SiOCH model surface of methylated a-SiO2 (2.8 Si-CH3/nm², 1.4 OH/nm²), reaction O-H* + Ru(acac)2(CO)2 → O-Ru(acac)(CO)2* + Hacac (Ru(acac)2(CO)2 = bis(acetylacetonato)dicarbonylruthenium) at a full inhibitor layer of (dimethylamino)trimethylsilane (bound by SiMe3(NMe2) + H* → SiC3H9* + C2H7N; 0.7 per nm²), 10 Pa gas pressure, 1.45 nm² cell by transition-state theory on r²SCAN+rVV10 (remark: not checked against measurements; one patch of a glass that a learned potential made; the slab may have a lower form; with estimated vibrations) => Arrhenius activation energy of desorption of the gaseous product (250 °C) 1.17 eV, log10 of the prefactor of desorption of the gaseous product in s⁻¹ (250 °C) 18.8, log10 of the rate constant of desorption of the gaseous product in s⁻¹ (250 °C) 7.5